Simulation summary

Ge (Fd-3m), substitutional In solute on the Ge site at a coherent (111) twin boundary, q = 0, including its carrier, as in heavily doped material / r2SCAN (VASP) / Bader charge of In (on the site nearest the fault plane): 0.4 e / shortest In-Ge distance (on the site nearest the fault plane): 2.568 Å / displacement of In off its site (on the site nearest the fault plane): 0.02 Å / Bader charge of In (far from the fault): 0.4 e / shortest In-Ge distance (far from the fault): 2.561 Å / displacement of In off its site (far from the fault): 0.00 Å
O-site N dopant in amorphous InGaZnO (In/Ga/Zn = 10/1/1), O site, original bond lengths 1.83 Å (Ga), 1.94 Å (Zn), 2.13 Å (In) / r2SCAN meta-GGA (remark: a learned potential made the glass; not checked against measurements, and a related check on crystals missed; one site in one model; may include the glass's own relaxation) / transition level above valence band (+1/-1): 1.21 eV
Au on Pd's site in free-standing monolayer PdS2 (pentagonal) / dielectric-dependent range-separated hybrid r2SCAN (remark: such values missed their lab check) / transition level above valence band (+1/0): 1.13 eV / transition level below conduction band (+1/0): 1.62 eV / transition level relative to the vacuum level (+1/0): -5.39 eV / transition level above valence band (0/-1): 2.50 eV / transition level below conduction band (0/-1): 0.25 eV / transition level relative to the vacuum level (0/-1): -4.03 eV
hydrolytic cleavage of the silicon–carbon bond in Si(OH)₃-CH₂SiH₃ (a molecular model for SiC or SiCO) by H₃O⁺ in aqueous acid, with 2 extra water molecules treated explicitly, 1 mol L⁻¹ etchant, via a dissociative pathway / ωB97M-V/SMD//B3LYP-D4 (remark: this method missed its lab check; the change with temperature is unreliable; probably too high, as the hydronium must stay beside the bond) / Gibbs energy barrier at 80 °C (largest rise from the reactants or any minimum reached first): 160.3 kJ/mol / log10 of the Eyring rate per bond in s⁻¹ (80 °C, 1 mol/L of etchant): -10.8 / Gibbs energy barrier at 160 °C (largest rise from the reactants or any minimum reached first): 174.1 kJ/mol / log10 of the Eyring rate per bond in s⁻¹ (160 °C, 1 mol/L of etchant): -8.0
Σ25 (430)[001] symmetric tilt grain boundary in CsCl-type IrAl / LAK + Landauer transport (remark: the same calculation in r2SCAN missed its lab check on pure metals' clean boundaries; a lower structure may exist; may not be converged) / specific resistance: 6.45 fΩ m² / mean electron reflection probability: 64.6 % / Landauer conductance per area: 0.1000 ×10¹⁵ S/m²
Pb2ZrTiO6 (R3m), Si on O's site, on the 9b site with 1 Ti + 1 Zr neighbours at a mean 2.05 Å / r2SCAN meta-GGA / Bader charge of the Si atom (defect charge +4): 1.79 e / Bader charge of the Si atom (defect charge +2): 1.22 e / Bader charge of the Si atom (defect charge -2): -0.98 e
alpha-quartz SiO₂, pair made of a carbon dopant on an oxygen site and a germanium dopant on a silicon site, charge state 0, total spin 1, approximate point group C1 / DD-PBE0 on HSE06 geometries (remark: such values missed their lab check; not corrected for spin contamination) / zero-field splitting D (spin-spin part only): 24833 MHz / size of the zero-field splitting E (spin-spin part only): 441 MHz
process e⁻ + InCl₂(NiPr₂) → InCl₂ + NiPr₂⁻ (dissociative attachment, gas phase) / ωB97M-V//ωB97X-D3(BJ) (remark: not checked against measurements) / thermochemical threshold energy at 0 K: 1.72 eV
Al(111) with a terrace H coverage of 0.9 nm⁻², etch step *AlH + *H → AlH2(g) (the Al is an adatom, and takes H from the terrace), in-plane supercell area: 1.10 nm2 / RPBE//r2SCAN+rVV10 (remark: not checked against measurements; the initial surface has a lower form; the open-shell product is less sure) / reaction energy (to the separated products): 1.30 eV
neutral N atom interacting with a neutral In atom in vacuum, head-on impact, CM-frame energies, lowest electronic state obtained / scalar-relativistic CCSD(T) (remark: not checked against measurements) / distance of closest approach (at 1 eV): 1.607 Å / distance of closest approach (at 3 eV): 1.503 Å / distance of closest approach (at 10 eV): 1.327 Å / distance of closest approach (at 30 eV): 1.118 Å / distance of closest approach (at 100 eV): 0.865 Å / distance of closest approach (at 300 eV): 0.650 Å
generalized stacking fault at half of the 1/6[11-2] displacement on (111) in a random fcc Ag₀.₈₃₃Al₀.₁₆₇ alloy, local composition same as the bulk alloy (unsegregated) / PBEsol on r2SCAN geometries (remark: not checked against measurements) / generalized stacking fault energy: 99.3 mJ/m²
gaseous MoOCl(NH2)⁻, doublet, anion of: amidochlorooxomolybdenum / ωB97X-D3(BJ) / zero-point energy: 0.755 eV / lowest harmonic wavenumber: 128 cm-1 / highest harmonic wavenumber: 3647 cm-1
zinc–oxygen bond breaking in Zn(OH)(H₂O)₂–OSn(OH)₃ on reaction with H₃PO₄ in water (cluster model of an oxide of indium, gallium, zinc or tin, for example IGZO or ITO), with 3 extra explicit water molecules and 1 M etchant, route where the new group first attaches to the metal / B3LYP-D4/C-PCM (remark: this method missed its lab check; the metal has fewer neighbors than in many solids, so may react far more easily than its film; the metal may hold too few waters; ωB97M-V's barriers on metals are below measured ones; forms with a further bridge, which can be much lower, were left out) / Gibbs energy rise at 25 °C (between the two points that set ωB97M-V's barrier): 11.6 kJ/mol
wurtzite Al₀.₆₇Sc₀.₃₃N doped with Zn on 6.25% of cation sites and charge-compensated by vacancies on 2.08% of the N sites, σ = 0, single SQS configuration, Al₂₉Sc₁₆Zn₃N₄₇ / r2SCAN+rVV10 / volume per cation site: 23.26 Å³ / c/a ratio: 1.528 / mean internal parameter u: 0.3971
amorphous InGaZnO₄ cooled from the melt at 270 K/ps, O atom (bonded to 2 In and 1 Zn; to 2 In and 2 Zn without the defect; 2.93 Å from the defect) at an O vacancy holding one H (charge -1; as H on metal; the missing O was bonded to 2 In and 1 Zn; nearest metals In at 1.9 Å, In at 2.0 Å, In at 2.6 Å, Ga at 3.2 Å and Ga at 3.3 Å) / r2SCAN meta-GGA (remark: such values missed their lab check; a learned potential made the glass; metals trap two of the electrons, and in HSE06 such forms are almost never as stable as charge +1; includes a lasting rearrangement of the glass) / quadrupole coupling C_Q of ¹⁷O: 4.58 MHz / field-gradient asymmetry η: 0.59
tetragonal IrTi, r2SCAN-optimized geometry / PBEsol + Boltzmann transport with a constant relaxation time (remark: the same calculation in r2SCAN missed its lab check on Hall coefficients for a constant mean free path; the lattice has imaginary phonons at 295 K in one or more functionals; the mean Hall coefficient's sign depends on the scattering that is assumed) / ordinary weak-field Hall coefficient at 295 K (negative if electron-like) (field along a): 0.713 ×10⁻¹⁰ m³/C / ordinary weak-field Hall coefficient at 295 K (negative if electron-like) (field along c): 0.940 ×10⁻¹⁰ m³/C / ordinary weak-field Hall coefficient at 295 K (negative if electron-like) (averaged over directions): 0.788 ×10⁻¹⁰ m³/C